Within CCSD(T)//ωB97X-D3(BJ), the gas-phase ion-pair formation e⁻ + InH(OEt) → In(OEt)⁺ + H⁻ + e⁻ (remark: not checked against measurements) is found to have a thermochemical threshold at 0 K of 8.45 eV.